DFT results

r2SCAN predicts that FrPtS$_{2}$O$_{8}$ [P-1] has a m$_{e}$*[100] of 3.0 m0.
r2SCAN gives Be$_{3}$P$_{2}$ [P4$_{2}$/nmc] an electron effective mass in the ab plane of 0.24 m0 and an electron effective mass along [001] of 0.70 m0.
r2SCAN+rVV10 predicts that LuKGeSe$_{3}$ [P2$_{1}$/m] has a b-axis electron effective mass of 0.15 m0, a m$_{e}$* (4° from [100]) of 1.4 m0 and an electron m* at 4° relative to the a–b plane normal of 12 m0.
r2SCAN gives Cu$_{3}$P$_{4}$O$_{14}$ [P-1] a conduction-band effective mass at 22° from [1−10] of 11 m0 and a conduction-band effective mass at 2° from [01−1] of 33 m0.
r2SCAN+rVV10 predicts that GdPbLiSe$_{3}$ [C2/m] has a b-axis electron effective mass of 0.27 m0, a m$_{e}$* (11° from [100]) of 0.47 m0 and an electron m* at 11° relative to the a–b plane normal of 0.70 m0.
r2SCAN+rVV10 gives FrCaPS4 [P21/m] a b-axis electron effective mass of 0.54 m0, an electron m* at 11° relative to the a–b plane normal of 0.74 m0 and a m$_{e}$* (11° from [100]) of 1.1 m0.
r2SCAN predicts that Ag$_{2}$SeO$_{3}$ [P2$_{1}$/c] has a b-axis electron effective mass of 0.81 m0, a conduction-band effective mass at 13° from [10−1] of 0.88 m0 and a conduction-band effective mass at 8° from [101] of 1.3 m0.
r2SCAN+U predicts that K$_{2}$Co(SeO$_{4}$)$_{2}$·2H$_{2}$O [P-1] has an effective electron mass at 31° to the a* axis of 0.58 m0, a m$_{e}$* (40° from [100]) of 0.59 m0 and an electron mass 31° off the c-axis of 0.70 m0.
r2SCAN predicts that Rb$_{3}$HoB$_{2}$O$_{6}$ [P-3m1] has an electron effective mass in the ab plane of 0.66 m0 and an electron effective mass along [001] of 0.42 m0.
r2SCAN predicts that GaCuSiSe$_{4}$ [I-4] has an electron effective mass in the ab plane of 0.19 m0 and an electron effective mass along [001] of 0.48 m0.
r2SCAN+rVV10 gives CdSHI [Pmn2$_{1}$] a m$_{e}$*[100] of 0.25 m0, a b-axis electron effective mass of 0.29 m0 and an electron effective mass along [001] of 0.34 m0.
r2SCAN+rVV10 gives C$_{13}$H$_{18}$N$_{4}$O$_{2}$S [P-1] a conduction-band effective mass at 4° from [101] of 6.2 m0, a conduction-band effective mass at 19° from [11−1] of 8.0 m0 and a conduction-band effective mass at 28° from [1−1−1] of 46 m0.
r2SCAN+U predicts that VBa$_{2}$O$_{3}$F [Pmmn] has a m$_{e}$*[100] of 1.3 m0 and a b-axis electron effective mass of 27 m0.
r2SCAN+rVV10 gives MgRa$_{2}$As$_{2}$ [Ibam] an electron effective mass along [001] of 0.23 m0, a b-axis electron effective mass of 0.58 m0 and a m$_{e}$*[100] of 0.74 m0.
r2SCAN predicts that NbSr$_{2}$N$_{3}$ [C2/c] has a conduction-band effective mass at 14° from [10−1] of 0.34 m0, a b-axis electron effective mass of 0.75 m0 and a conduction-band effective mass at 22° from [101] of 0.77 m0.
r2SCAN predicts that CeCsF$_{5}$ [P2$_{1}$/c] has an electron m* at 5° relative to the a–b plane normal of 30 m0.
r2SCAN gives EuLi$_{2}$GeSeS$_{3}$ [Cm] a m$_{e}$* (7° from [100]) of 0.41 m0 and an electron mass transverse to that direction of 0.52 m0.
r2SCAN+rVV10 gives TlKB$_{2}$Br$_{8}$ [R-3] an electron effective mass in the ab plane of 1.7 m0 and an electron effective mass along [001] of 6.6 m0.
r2SCAN gives Nb$_{2}$Sr$_{3}$O$_{8}$ [R-3m] an electron effective mass in the ab plane of 0.42 m0 and an electron effective mass along [001] of 0.57 m0.
r2SCAN+rVV10 gives GaCl$_{4}$ [C2/m] a m$_{e}$* (2° from [100]) of 9.6 m0, an electron m* at 2° relative to the a–b plane normal of 23 m0 and a b-axis electron effective mass of 44 m0.
r2SCAN+rVV10 gives KCsSiSeS$_{2}$ [C2/m] a conduction-band effective mass at 17° from [101] of 0.69 m0, a b-axis electron effective mass of 0.86 m0 and a conduction-band effective mass at 5° from [10−1] of 4.1 m0.
r2SCAN+rVV10 gives K3MnSc3Se8 [R-3m] an electron effective mass in the ab plane of 0.66 m0 and an electron effective mass along [001] of 2.6 m0.
r2SCAN+rVV10 predicts that K$_{3}$Rb$_{3}$Se$_{4}$S$_{2}$ [P-62m] has an electron effective mass in the ab plane of 2.0 m0 and an electron effective mass along [001] of 0.16 m0.
r2SCAN+U gives NiMn$_{2}$Ti$_{3}$P$_{6}$O$_{24}$ [R3] an electron effective mass along [001] of 22 m0.